{"compound": "Zn4AsNCl2", "space_group": "No. 82", "method": "HSE06", "theoretical E_g [eV]": 2.34}
{"compound": "Ti5RhGa6", "space_group": "No. 71", "method": "r²SCAN", "theoretical E_g [eV]": 0.00}
{"compound": "CaP2S6", "space_group": "No. 15", "method": "HSE06", "theoretical E_g [eV]": 3.11}
{"compound": "C11H10O2", "space_group": "No. 2", "method": "HSE06", "theoretical E_g [eV]": 3.63}